Computed values

crystal, method, valence offset (film less substrate) [eV], conduction offset (film less substrate) [eV]
I4̄2d ZnCN₂ (110)/P4̄m2 InGaAs₂ (100) [zincblende (110)] interface, r2SCAN+rVV10 with HSE06 band edges, -1.91, 2.45